DFT results

r2SCAN+rVV10 run on (0001)-oriented α-Al₂O₃ with a hydroxylated surface (15.3 bridging OH sites/nm²), band of the O-H stretch of OH bonded to two Al (2 modes per cell) at the reacting site after the step O-SiMe3* + ZnEt2 → O-ZnEt* + SiMe3Et (earlier: SiMe3(NMe2) binds at O-H and loses NMe2 as HNMe2), 1.4 nm² surface cell (remark: such values missed their lab check in r2SCAN+rVV10; the product may have lower forms) finished: harmonic wavenumber (intensity-weighted mean) = 3870 cm-1, anharmonic wavenumber (Morse estimate) = 3682 cm-1, harmonic wavenumber with D in place of H = 2817 cm-1